Simulation summary

Task: estimate the DFT (r2SCAN) result for Ir2BeAl in Fm-3m.
Answer: attenuation length at a wavelength of 30.4 nm from time-dependent DFT 13.7 nm, attenuation length at a wavelength of 58.4 nm from time-dependent DFT 7.2 nm, TDDFT reflectance at 30.4 nm 1.68 % and TDDFT reflectance at 58.4 nm 24.4 %

Q: What does r2SCAN+rVV10 give for Rb2NaBiBr6 in Fm-3m?
A: The magnetization M is 0.00 Bohr magnetons per atom.